Computed values

| Compound | Space group | Theory | Remark | Y<sub>2</sub>PtAl–Y<sub>2</sub>PtGa mixing energy (Amm2 endmembers as reference) [meV per atom] |
|---|---|---|---|---|
| monoclinic Y<sub>6</sub>Pt<sub>3</sub>Al<sub>2</sub>Ga | C2, #5 | MS-PBEl | doubtful: it includes the strain energy of another functional's geometry | -1.683 |